Q: What does PBE0-D3(BJ) give for the gas-phase reaction Bi(tBu)Cl2 → BiCl2 + tBu?
A: The r(Bi-C), leaving ligand, reactant geometry is 2.282 Å, the overall Wiberg-Mayer bond order between the leaving ligand and the rest of the complex is 0.85, the relaxed force constant of the dissociating bond is 152 N/m, the Σq_Bader over the atoms of the leaving ligand, reactant state is -0.19 e and the De to unrelaxed fragments is 222 kJ mol⁻¹.